Computed values

We ran r2SCAN+rVV10//rev-vdW-DF2 on the bond scission of adsorbed HCOOH that gives HCOO* and H* on molybdenum (321) (remark: the same calculation in rev-vdW-DF2 missed its lab check) and found that its forward barrier E$_{a}$,fwd, referenced to the adsorbed reactant is 0.63 eV and its transition-state energy relative to the gas-phase reactant is -1.42 eV. We ran rev-vdW-DF2 on CH$_{3}$CH(CH$_{3}$)CH$_{3}$(a) → CH$_{3}$CH(CH$_{2}$)CH$_{3}$(a) + H(a) on the Al-terminated (100) face of RuAl (remark: this method missed its lab check) and found that its forward barrier E$_{a}$,fwd, referenced to the adsorbed reactant is 1.45 eV and its transition-state energy relative to the gas-phase reactant is 1.09 eV. We ran r2SCAN+rVV10//rev-vdW-DF2 on surface decomposition of SiF$_{2}$N(CH$_{3}$)$_{2}$* to SiFN(CH$_{3}$)$_{2}$* + F* on the Si termination of TiSi$_{2}$(111) in the C54 phase (remark: the same calculation in rev-vdW-DF2 missed its lab check) and found that its forward barrier E$_{a}$,fwd, referenced to the adsorbed reactant is 0.94 eV. We ran RPBE//rev-vdW-DF2 on CHCHNH(a) → CHCHN(a) + H(a) on the Si-terminated (111) face of NiSi$_{2}$ and found that its forward barrier E$_{a}$,fwd, referenced to the adsorbed reactant is 1.37 eV. When the reaction CH2OH* → HCHO* + H* on Al/Co-terminated CoAl(110) is calculated with r2SCAN+rVV10//rev-vdW-DF2 (remark: the same calculation in rev-vdW-DF2 missed its lab check; the slab's lower magnetic state isn't used), the forward barrier E$_{a}$,fwd, referenced to the adsorbed reactant is 0.75 eV. When the reaction Al(CH3CH(CH2)CH3)2* → Al(CH3CH(CH2)CH3)* + CH3CH(CH2)CH3* on Al-terminated Al3Ta(110) is calculated with RPBE//rev-vdW-DF2 (remark: only an estimate, as no saddle converged; the top lies below the separated reactants or products), the forward barrier E$_{a}$,fwd, referenced to the adsorbed reactant is -0.08 eV. We ran optB88-vdW//rev-vdW-DF2 on the fragmentation of adsorbed Co(CO)$_{2}$ into Co(CO) and CO adspecies on Si-terminated CoSi$_{2}$(111) (remark: the same calculation in rev-vdW-DF2 missed its lab check) and found that its forward barrier E$_{a}$,fwd, referenced to the adsorbed reactant is 0.04 eV. When loss of the cyclo-CCHCHCHCH ligand from Ir(cyclo-CCHCHCHCH)(C$_{2}$H$_{4}$)$_{2}$* to the Ir(111) surface, leaving Ir(C$_{2}$H$_{4}$)$_{2}$* is calculated with r2SCAN+rVV10//rev-vdW-DF2 (remark: the same calculation in rev-vdW-DF2 missed its lab check; the saddle has no imaginary mode on a rigid slab; the saddle is mainly another motion than the bond's breaking), the forward barrier E$_{a}$,fwd, referenced to the adsorbed reactant is 0.88 eV. We ran r2SCAN+rVV10//rev-vdW-DF2 on CH$_{3}$C(CH)O* → CH$_{3}$CCH* + O* on N/Ti-terminated TiN(100) (remark: the same calculation in rev-vdW-DF2 missed its lab check) and found that its forward barrier E$_{a}$,fwd, referenced to the adsorbed reactant is 1.69 eV. We ran r2SCAN+rVV10//rev-vdW-DF2 on the elementary step cyclo[C(CH$_{2}$)CHCHCHCH]* → cyclo[C(CH)CHCHCHCH]* + H* on the Ru(0001) surface (remark: the same calculation in rev-vdW-DF2 missed its lab check) and found that its forward barrier E$_{a}$,fwd, referenced to the adsorbed reactant is 0.68 eV and its transition-state energy relative to the gas-phase reactant is -3.57 eV. When the bond scission of adsorbed BHCl that gives BH* and Cl* on rhodium (211) is calculated with rev-vdW-DF2 (remark: this method missed its lab check), the forward barrier E$_{a}$,fwd, referenced to the adsorbed reactant is 0.22 eV. We ran RPBE//rev-vdW-DF2 on the reaction CHOH* → COH* + H* on Si-terminated tetragonal WSi2(112) (remark: the surface itself rearranges) and found that its forward barrier E$_{a}$,fwd, referenced to the adsorbed reactant is 1.16 eV. We ran RPBE//rev-vdW-DF2 on SiH$_{3}$Cl(ad) → SiH$_{3}$(ad) + Cl(ad) on Ni/Si-terminated NiSi(111) precovered with 2.6 × 10¹⁴ Si atoms/cm² (lateral cell area: 1.16 nm²) (remark: the path may rise further; only an estimate, as no saddle converged; the reactant is unbound in this method, so this means little) and found that its forward barrier E$_{a}$,fwd, referenced to the adsorbed reactant is 0.79 eV. When the reaction Nb(Cp)* → Nb* + (Cp)* on Si-terminated NbSi2(10-12) is calculated with r2SCAN+rVV10//rev-vdW-DF2 (remark: the same calculation in rev-vdW-DF2 missed its lab check; a much lower path may exist; DFT didn't follow the whole path), the forward barrier E$_{a}$,fwd, referenced to the adsorbed reactant is 3.33 eV. We ran r2SCAN+rVV10//rev-vdW-DF2 on CH$_{3}$NC* → CH$_{2}$NC* + H* on Al/Ir-terminated IrAl(110) (remark: the same calculation in rev-vdW-DF2 missed its lab check) and found that its forward barrier E$_{a}$,fwd, referenced to the adsorbed reactant is 1.24 eV. When the elementary step *SiCl$_{3}$OC(CH$_{3}$)(CHC(CH$_{3}$)(O)) → *acac + *SiCl$_{3}$ over PtSi(011) (Si-terminated, cell with b < a < c) (acac: acetylacetonate) is calculated with r2SCAN+rVV10//rev-vdW-DF2 (remark: the same calculation in rev-vdW-DF2 missed its lab check; a lower, chelated state may have been missed; only an estimate, as no saddle converged), the forward barrier E$_{a}$,fwd, referenced to the adsorbed reactant is 1.41 eV.